First-principles data

ordered Mo0.5W0.5Te2, atomically thin sheet by PET-OMat-S (machine-learned potential) -> largest normal-mode wavenumber at the simulation cell's Brillouin-zone center 281.3 cm⁻¹
tetragonal ordered CaTe0.5Se0.5 (No. 123) by PBEsol+D3(BJ) -> largest normal-mode wavenumber at the simulation cell's Brillouin-zone center 238.1 cm⁻¹, mixing energy relative to CaSe and CaTe in the Fm-3m structure 49.01 meV per atom
tetragonal SnRuPbBaO6 (No. 82) by MACE-MPA-0 (machine-learned potential) -> largest normal-mode wavenumber at the simulation cell's Brillouin-zone center 621.6 cm⁻¹
ordered HfSTe0.25Se0.75, atomically thin sheet by PET-MAD-S 1.6 (machine-learned potential) -> largest normal-mode wavenumber at the simulation cell's Brillouin-zone center 299.2 cm⁻¹
monoclinic cesium dihydrogen arsenate (No. 11) by MACE-MPA-0+D3(BJ) (machine-learned potential) -> largest normal-mode wavenumber at the simulation cell's Brillouin-zone center 2855 cm⁻¹
GeSc2TeS3 (Imm2) by MACE-MPA-0 (machine-learned potential) -> largest normal-mode wavenumber at the simulation cell's Brillouin-zone center 324.8 cm⁻¹
Cs2AgInBr5Cl (I4mm) by MACE-MPA-0 (machine-learned potential) -> largest normal-mode wavenumber at the simulation cell's Brillouin-zone center 198.6 cm⁻¹
tetragonal ordered AlSb0.5As0.25P0.25 (No. 111) by WC -> largest normal-mode wavenumber at the simulation cell's Brillouin-zone center 376.0 cm⁻¹, mixing energy relative to Al4As3P and Al4Sb3P in the P-43m structure 19.10 meV per atom
Ir2AlGa (P4/mmm) by PET-OMAD-S (machine-learned potential) -> largest normal-mode wavenumber at the simulation cell's Brillouin-zone center 322.4 cm⁻¹
orthorhombic ordered MgS0.75Te0.25 (No. 38) by r²SCAN -> largest normal-mode wavenumber at the simulation cell's Brillouin-zone center 354.1 cm⁻¹
orthorhombic hafnium titanium tantalum nitride HfTi2Ta3N6 (No. 25) by PET-OMAD-S (machine-learned potential) -> largest normal-mode wavenumber at the simulation cell's Brillouin-zone center 624.3 cm⁻¹
orthorhombic lithium strontium lead nitride Li2SrPbN2 (No. 69) by PET-OMat-S (machine-learned potential) -> largest normal-mode wavenumber at the simulation cell's Brillouin-zone center 665.9 cm⁻¹
tetragonal potassium thallium chloride KTlCl2 (No. 123) by GGA-PBE -> largest normal-mode wavenumber at the simulation cell's Brillouin-zone center 120.4 cm⁻¹, mixing energy relative to KCl and TlCl in the Fm-3m structure -4.257 meV per atom
hexagonal Hg3Ca3AsP2 (No. 174) by PET-OMAD-S (machine-learned potential) -> largest normal-mode wavenumber at the simulation cell's Brillouin-zone center 199.1 cm⁻¹
NaTaO3 (R3c) by GGA-PBEsol -> largest normal-mode wavenumber at the simulation cell's Brillouin-zone center 941.7 cm⁻¹
tetragonal ordered Al0.5Ga0.5N (No. 123) by GGA-PBEsol -> largest normal-mode wavenumber at the simulation cell's Brillouin-zone center 641.3 cm⁻¹, mixing energy relative to AlN and GaN in the Fm-3m structure 35.33 meV per atom
tetragonal ordered Cd0.5Hg0.5Te (No. 115) by GGA-PBE -> largest normal-mode wavenumber at the simulation cell's Brillouin-zone center 137.2 cm⁻¹, mixing energy relative to HgTe and CdTe in the F-43m structure 3.091 meV per atom
monoclinic ordered YSc0.5In0.25Ga0.25N2 (No. 8) by PET-OMat-S (machine-learned potential) -> largest normal-mode wavenumber at the simulation cell's Brillouin-zone center 599.0 cm⁻¹, mixing energy relative to Y2ScInN4 and Y2ScGaN4 in the C2/m structure 2.801 meV per atom
cubic lanthanum bismuth aluminum oxide LaBi3Al4O12 (No. 229) by MACE-MPA-0 (machine-learned potential) -> largest normal-mode wavenumber at the simulation cell's Brillouin-zone center 685.6 cm⁻¹
zinc-blende ZnS by GGA-PBE -> largest normal-mode wavenumber at the simulation cell's Brillouin-zone center 309.6 cm⁻¹
cubic ordered PbSe0.75S0.25 (No. 221) by LDA -> largest normal-mode wavenumber at the simulation cell's Brillouin-zone center 103.7 cm⁻¹
zinc-blende germanium carbide by LAK -> largest normal-mode wavenumber at the simulation cell's Brillouin-zone center 756.2 cm⁻¹
trigonal aluminum indium gallium arsenide AlIn2Ga3As6 (No. 157) by GGA-PBEsol -> largest normal-mode wavenumber at the simulation cell's Brillouin-zone center 354.3 cm⁻¹, mixing energy relative to InGaAs2 and AlGaAs2 in the P3m1 structure -4.198 meV per atom
orthorhombic ordered AgCuZn0.75Cd0.25 (No. 25) by PET-OMAD-S (machine-learned potential) -> largest normal-mode wavenumber at the simulation cell's Brillouin-zone center 323.8 cm⁻¹